Simulation summary

* Gd₂Ta₂C₃ [R3̄m, No. 166]: r2SCAN+rVV10 volume 15.2 Å³ per atom
* Sb₃AsO₆ [R3̄m, No. 166]: r2SCAN+D4 calculated direct band gap 3.61 eV
* Ba3Co2H12 [P-3m1]: DFT (PBE) magnetic moment per atom 0.00 μB/atom
* Na7Re2N7 [P1]: r2SCAN meta-GGA magnetic moment per atom 0.00 μB/atom
* Zr₂NiZnB₂ [Amm2, No. 38]: r2SCAN meta-GGA volume 12.9 Å³ per atom
* Li₂YBi [Fm3̄m, No. 225]: r2SCAN meta-GGA volume 21.4 Å³ per atom
* NbCo₂Al₅ [I4/mmm, No. 139]: r2SCAN meta-GGA volume 13.5 Å³ per atom
* Ba3NbN3 [P63/m]: r2SCAN meta-GGA volume 24.6 Å³ per atom
* ZrGeO4 [I41/amd]: DFT (PBE) formation energy from the elements -2.51 eV/atom
* BaAgSn [P-6m2]: r2SCAN meta-GGA magnetic moment per atom 0.00 μB/atom
* FeV₂Se₄ [I4₁md, No. 109], transition: Curie: PBE linear response, Monte Carlo Curie point from linear-response theory 219 K
* TlCuBr₂ [I4̄2d, No. 122]: r2SCAN+rVV10 volume 26.7 Å³ per atom
* RbY2Te5 [Fmm2]: r2SCAN+rVV10 volumetric mass density 5.42 g/cm^3, signed distance to the hull of all other phases (positive above) 204 meV per atom, crystal binding energy relative to isolated atoms 3.92 eV/atom, N(EF) 0.37 per eV per atom
* LaMgPTe [P6₃mc, No. 186]: r2SCAN meta-GGA volume 30.2 Å³ per atom
* Cs₂Th₂O₅ [C2/m, No. 12]: r2SCAN+rVV10 calculated direct band gap 3.76 eV
* CsAlF4 [I41/amd]: DFT (PBE) magnetic moment per atom 0.00 μB/atom